reaction Mo(N(CH$_3$)$_2$)4* → Mo(CH$_3$NCH$_2$)(N(CH$_3$)$_2$)3* + H* on Mo(110) precovered with 9.1 CO per nm², 1.75 nm² surface supercell by RPBE//rev-vdW-DF2 (remark: it binds differently on the clean surface) → change in transition-state energy from the clean surface, with both energies relative to the gas 0.70 eV
the reaction Ru(CH2CHCHCH2)(PhEt)* → Ru(CH2CHCHCH2)* + PhEt* on Ru(0001) precovered with 0.6 PhEt per nm², 1.59 nm² cell, PhEt: ethylbenzene by RPBE//rev-vdW-DF2 (remark: the clean surface was searched harder than the layer; the top lies below the separated reactants or products) → change in transition-state energy from the clean surface, with both energies relative to the gas 0.01 eV
H$_2$O* dissociation to OH* and H* on the Rh(111) surface at a Cp precoverage of 1.9 nm⁻², 1.57 nm² surface supercell by r²SCAN+rVV10//rev-vdW-DF2 (remark: the same calculation in rev-vdW-DF2 missed its lab check on clean surfaces' barriers; the slab's lower magnetic state isn't used; it binds differently on the clean surface; the clean surface's cell may differ in width) → change in transition-state energy from the clean surface, with both energies relative to the gas -0.08 eV
the reaction Ir(MeCp)(cod)* → Ir(cyclo[C(CH2)CHCHCHCH])(cod)* + H* on Ir(211) precovered with 7.7 O per nm², 1.82 nm² cell, cod: 1,5-cyclooctadiene by RPBE//rev-vdW-DF2 (remark: it binds differently on the clean surface) → change in transition-state energy from the clean surface, with both energies relative to the gas 3.12 eV
SiH$_3$N(CH$_3$)$_2$(ads) → SiH$_2$N(CH$_3$)$_2$(ads) + H(ads) on Me-amd-precovered (1.9 nm⁻²) Ni/Si-terminated NiSi(111), 1.54 nm² cell, Me-amd: N,N'-dimethylacetamidinate by RPBE//rev-vdW-DF2 (remark: the layer rearranges into a higher form than its reference, and a lower one may exist; the search may have missed a lower arrangement of the layer; it binds differently on the clean surface; the clean surface's cell may differ in width; the clean surface's value is doubtful) → change in transition-state energy from the clean surface, with both energies relative to the gas 0.72 eV
reaction AlH3(N(CH3)3)* → AlH2(N(CH3)3)* + H* on Al-terminated θ-CuAl2(001) precovered with 2.2 Me-amd per nm², 1.83 nm² cell, Me-amd: N,N'-dimethylacetamidinate by rev-vdW-DF2 (remark: this method missed its lab check on clean surfaces' barriers; the layer has a lower arrangement that the search missed; the layer rearranges into a higher form than its reference, and a lower one may exist; the clean surface's cell may differ in width) → change in transition-state energy from the clean surface, with both energies relative to the gas 0.82 eV
SiH$_3$CH$_3$* dissociation to SiH$_2$CH$_3$* and H* on CH$_3$CH(CH$_3$)O-precovered (4.4 nm⁻²), Si-terminated C54-TiSi$_2$(111), 1.36 nm² surface supercell by RPBE//rev-vdW-DF2 (remark: the layer has a lower arrangement that the search missed; the saddle has no imaginary mode on a rigid slab; the surface itself rearranges; counts from the reactant's rearranged layer; the top may be too high, as its layer is in a higher form than the reactant's; the search may have missed a lower arrangement of the layer; a reactant or product has no intact minimum; it binds differently on the clean surface; the clean surface's value is doubtful) → change in transition-state energy from the clean surface, with both energies relative to the gas 1.95 eV